Computed values

At the ωB97X-D3(BJ) level, gaseous Ti(OMe)4(OMe2)⁻ (doublet, anion of: (dimethyl ether)tetramethoxotitanium) shows a Hirshfeld charge on Ti of 0.43 e, a lowest net charge (Hirshfeld) on an individual methoxido ligand of -0.39 e, a highest Hirshfeld charge on a methoxy ligand of -0.36 e, a Hirshfeld charge of the dimethyl ether ligand of 0.06 e, a Hirshfeld spin density on Ti of 0.89 and a lowest Hirshfeld spin density on a single methoxy group of 0.01.